Simulation summary

* wurtzite-phase ZnO (0001) layer between two grounded Hf (0001) contacts, 8 cation planes thick, hcp Hf strained to fit the film, single domain, planes counted from the interface that the polarization points away from: r²SCAN+rVV10 (remark: not checked against measurements; an interface reacted) g(E_F) for cation layer 7 0.0082 per eV per cation, g(E_F) for cation layer 8 0.027 per eV per cation
* amorphous In-Ga-Zn-O (In:Ga:Zn = 3:1:1), In atom (bonded to 6 O; 2.57 Å from the defect) at interstitial H (charge +1; as a hydroxyl; nearest metals In at 2.6 Å, In at 2.6 Å, In at 2.6 Å, Ga at 2.7 Å and In at 2.8 Å): LAK on r²SCAN geometries (remark: such values missed their lab check, which had only other elements; a learned potential made the glass; includes a lasting rearrangement of the glass) ¹¹⁵In quadrupole coupling C_Q (eQV_zz/h) 240 MHz
* a shorted capacitor of wurtzite Al0.67Sc0.33N (0001) between Ti-ended TiN(111) electrodes, 8 cation planes thick, ordered alloy with zigzag chains of the rarer cation, rock-salt TiN strained to fit the film, single domain, with In in place of all the outermost cations at its top interface, at the bottom electrode: RPBE on r²SCAN+rVV10 geometries (remark: the same calculation in r2SCAN+rVV10 missed its lab check; the electrode is strained by up to 5.6%; an interface reacted; includes any change in the interface's bonding) electron barrier with polarization pointing away from the electrode minus that with it pointing toward the electrode -1.07 eV
* amorphous InGaZnO4 of low density (5.53 g/cm³), O atom (neighbours Ga at 1.80 Å (which has 4 O), Zn at 1.88 Å (4 O), Zn at 1.95 Å (5 O)), defect-free, quenched sample 5, 1 eV broadening, energy scale calibrated to ZnO's measured peak: LAK with a full core hole on r²SCAN geometries (remark: not checked against measurements; a learned potential made the glass) maximum cross-section σ_max of the 1st of 3 O K-edge absorption peaks 1.16 Mb, oxygen K-edge photoabsorption cross section at peak 2 of 3 0.73 Mb, σ_abs at the 3rd of 3 O K-edge peaks 0.45 Mb
* CHOH on Ru(10-15) precovered with C6H10 (2,3-dimethylbutadiene) at 1.2 per nm², 1.69 nm² cell, dmbd: 2,3-dimethylbutadiene: r²SCAN+rVV10//rev-vdW-DF2 (remark: the same calculation in rev-vdW-DF2 missed its lab check on clean surfaces) formation energy taking CH4(g), H2O(g) and H2(g) as reference states 0.80 eV
* α-cristobalite SiO2(101) with 4.9 single silanols per nm², Ir atom (in a molecule with no bond to the surface; bonded to 9 C) of intact adsorbed (1,5-cyclooctadiene)(ethylcyclopentadienyl)iridium, coverage 0.61 per nm²: PBEsol ΔSCF on r²SCAN+rVV10 geometries (remark: its lab check passed, but had no case like this; its calibration, in a metal, may not carry over; less sure for a transition metal in a compound) Ir 4f7/2 binding energy (referenced to the vacuum level of the adsorbate-free surface, calibrated to one measured line) 66.67 eV
* amorphous Si3N4 surface with 4.3 F/nm² and 4.3 NH/nm², etch step (*N)2SiF2 + H(g) → (*N)SiF2• + *NH (H• breaking the Si-N back bond, from the N side; once the site has reacted with 1 HF), cleaving the 1.74 Å bond of one Si at the site, initially bound to F (1.58, 1.58 Å) and N (1.72, 1.74 Å), 1.16 nm² slab cell: transition-state theory on r²SCAN+rVV10 (remark: this method missed its lab check on barriers; a lower path may exist; its edge-sharing tetrahedra may be unusually reactive; one patch of a glass that a learned potential made; one site of one small amorphous model; semilocal DFT tends to lower or remove radicals' barriers; the surface is metastable, as it has a lower form) common logarithm of the rate in s⁻¹ per empty site for crossing the barrier from the gas at 1 Torr and 25 °C -15.4, common logarithm of the rate in s⁻¹ per empty site for crossing the barrier from the gas at 1 Torr and 250 °C -6.7, common logarithm of the rate in s⁻¹ per empty site for crossing the barrier from the gas at 1 Torr and 600 °C -2.0, decadic logarithm of the barrier-crossing rate constant in s⁻¹ from the adsorbed state at 25 °C -10.5
* bare amorphous Al2O3, O atom (bonded to C, and to Al of the surface) of intact adsorbed acetylacetone (enol), coverage 0.90 per nm²: r²SCAN+rVV10 (remark: one small patch, and a learned potential made the glass; at best metastable, as a reacted form is lower) bonded O–C distance 1.32 Å, oxygen–aluminum bond distance to the surface 1.75 Å, height h above the top non-H atom of the adsorbate-free slab 1.5 Å
* amorphous Ga2O3, Ga atom (bonded to 5 O; 3.58 Å from the defect) at interstitial H (charge -1; as H on metal; nearest metals Ga at 1.5 Å, Ga at 2.6 Å, Ga at 3.4 Å, Ga at 3.4 Å and Ga at 3.5 Å): r2SCAN (remark: such values missed their lab check; a learned potential made the glass; usually not the lowest form at this charge) nuclear quadrupole coupling constant C_Q of ⁷¹Ga -9.1 MHz, η (EFG) 0.62
* gaseous SnCl2(thf), name: dichloro(tetrahydrofuran)tin: G0W0@ωB97X-D3(BJ)//ωB97X-D3(BJ) negative of the energy of occupied level 1 relative to vacuum, counted from the highest, degenerate levels grouped 9.2 eV
* [Nb(O2)3(H2O)2]⁻(aq), roughly dodecahedral, singlet, ligand bound by 6 O; ligand, in any protonation state: peroxide: ωB97M-V/SMD//B3LYP-D4 with no outer waters IAO charge on Nb 1.75 e, average charge of one O2 ligand from intrinsic atomic orbital analysis -1.03 e, mean IAO partial charge on the H₂O ligands 0.17 e, q_IAO(most positive H) 0.444 e
* amorphous ternary oxide containing indium and gallium in a mole ratio of 1 to 2, O atom (bonded to 1 In and 3 Ga; 3.17 Å from the defect) at interstitial H (charge -1; as a hydroxyl; nearest metals Ga at 2.5 Å, In at 2.7 Å, Ga at 2.8 Å, Ga at 3.0 Å and In at 3.1 Å): r2SCAN (remark: such values missed their lab check; a learned potential made the glass; metals trap two of the electrons, and in HSE06 such forms are almost never as stable as charge +1) ¹⁷O QCC (C_Q) 2.63 MHz, η (EFG) 0.48
* layer of atomic F on the Si-terminated tetragonal WSi2(112) surface, F coverage of 4.8 atoms/nm²: RPBE on rescaled rev-vdW-DF2 geometries (remark: the same calculation in rev-vdW-DF2 missed its lab check on pure metals) integral adsorption energy per F atom relative to gaseous HF − ½ H2, negative if exothermic -1.54 eV
* aqueous half-reaction [WOCl(OH)3(H2O)]⁻ + H⁺ + e⁻ → [WCl(OH)4(H2O)]⁻: LC-ωPBE-D3(BJ)/SMD//B3LYP-D4 with no outer waters (remark: the same calculation in ωB97M-V/SMD missed its lab check; the method's mean absolute error on like measurements is 0.44 V) standard electrode potential vs SHE -0.79 V
* Si-doped GaAlAs2 (P-4m2, 6.25% of Ga sites substituted, 6.8×10²⁰ cm⁻³), neutral dopants arranged periodically in an ordered alloy, fixed undoped r2SCAN cell, without spin-orbit interaction: TASK on r²SCAN geometries (remark: not checked against measurements) impurity scattering potential for electrons (rms matrix element times cell volume) at q = 1.11 Å⁻¹ and 0.00 eV from the conduction band edge 93 eV Å³
* amorphous Ga-Zn oxide (Ga:Zn = 1:2), Ga atom (bonded to 4 O at 1.80 to 1.85 Å), defect-free, quenched sample 7: r²SCAN with semicore states (remark: such values missed their lab check; a learned potential made the glass) nuclear quadrupole coupling constant C_Q of ⁷¹Ga 19.1 MHz
* amorphous ternary oxide containing indium and zinc in a mole ratio of 1 to 5, Zn atom (bonded to 5 O; to 4 O without the defect; 2.41 Å from the defect) at interstitial H (charge -1; as a hydroxyl; nearest metals Zn at 2.4 Å, Zn at 2.4 Å, Zn at 2.7 Å, Zn at 2.7 Å and Zn at 3.0 Å): HSE06 on r²SCAN geometries (remark: such values missed their lab check; a learned potential made the glass; it may ionize in a larger cell; metals trap two of the electrons, and in HSE06 such forms are almost never as stable as charge +1; includes a lasting rearrangement of the glass) C_Q (e²qQ/h) of ⁶⁷Zn -7.6 MHz
* bare monoclinic ZrO2 (-111) slab, band of the antisymmetric deformation of CH3 bonded to N (mixed with the umbrella of CH3 bonded to N; the lower in wavenumber of 2 such; one mode per cell) at the reacting site after the step SiMe3(NMe2) → SiMe3* + NMe2*, supercell cross-section 1.3 nm²: PBEsol (remark: such values missed their lab check in r2SCAN+rVV10; the product may have lower forms) ω_harm 1404 cm⁻¹
* amorphous In-Ga oxide (In:Ga = 1:5), Ga atom (neighbours O at 1.82, 1.86, 1.88 and 1.97 Å; nearest metal Ga at 2.75 Å; 2.55 Å from the defect) at an O vacancy (charge +2; the missing O was bonded to 1 In and 2 Ga; nearest metals Ga at 2.4 Å, Ga at 2.6 Å, In at 2.6 Å, In at 3.0 Å and Ga at 3.1 Å): LAK on r²SCAN geometries (remark: such values missed their lab check; a learned potential made the glass; includes a lasting rearrangement of the glass; the sign means little, as η is near 1) nuclear quadrupole coupling constant C_Q of ⁷¹Ga 26.4 MHz, η (EFG) 0.93
* N vacancy near the Si3N4/polar-Al0.25Ga0.75N interfaces, d = 5.0 Å into a-Si3N4 from the metal-polar (0001) Al0.25Ga0.75N interface (#1), 3 Si nearest neighbours: HSE06 (remark: one site in one model; includes a wider rearrangement of the stack; the carrier is trapped on other atoms nearby; its rebonding leaves an atom further out short of a bond; this method missed its lab check) effective U for charge state +2 -0.60 eV
* amorphous ternary oxide containing gallium and zinc in a mole ratio of 1 to 1, 11 O atoms (those within 4 Å of the defect) at an O vacancy (charge 0; the missing O was bonded to 2 Ga and 1 Zn; nearest metals Ga at 1.5 Å, Ga at 1.7 Å, Zn at 2.5 Å, Ga at 3.5 Å and Ga at 3.8 Å): r2SCAN (remark: not checked against measurements; a learned potential made the glass) initial-state contribution to the mean oxygen 1s binding-energy shift from the same atoms in the absence of the defect 0.03 eV
* amorphous ternary oxide containing gallium and zinc in a mole ratio of 2 to 1, O atom (bonded to 4 Ga; 2.57 Å from the defect) at interstitial H (charge -1; as H on metal; nearest metals Ga at 1.7 Å, Ga at 1.8 Å, Zn at 2.7 Å, Zn at 3.0 Å and Ga at 3.1 Å): HSE06 on r²SCAN geometries (remark: such values missed their lab check; a learned potential made the glass; usually not the lowest form at this charge) ¹⁷O QCC (C_Q) 3.14 MHz
* Si dangling bond with three C back bonds near the interface of SiO2 on 4H-SiC{0001} polar faces, 0.8 Å into the 4H-SiC from interface 1, the Si face, (0001), of 4H-SiC against SiO2, total charge 0, reaction: Si• + H2S → Si-SH + H: r²SCAN+rVV10 (remark: one path at one site in one model; the end is hardly a minimum; not checked against measurements) energy of the final state with respect to the neutral dangling bond plus free H2S 1.79 eV
* amorphous In-Ga-Zn-O (In:Ga:Zn = 2:3:1), O atom (of a hydroxyl; neighbours Ga at 1.86 Å (which has 4 O), In at 2.11 Å (6 O); H at 1.023 Å; 1.02 Å from the defect) at interstitial H (charge +1; as a hydroxyl; nearest metals Ga at 2.3 Å, In at 2.6 Å, In at 2.7 Å, In at 2.9 Å and In at 2.9 Å): r2SCAN (remark: such values missed their lab check; a learned potential made the glass) ¹⁷O QCC (C_Q) 6.04 MHz, η (EFG) 0.20